AlGa3Sb2As2 in No. 115
functional: r2SCAN
harmonic average of the effective mass of holes over crystal directions: 0.119 mₑ

Al2GaAs3 in No. 156, +1.5% biaxial strain parallel to (0001)
functional: r2SCAN
strain along the (0001) plane normal: -0.675 %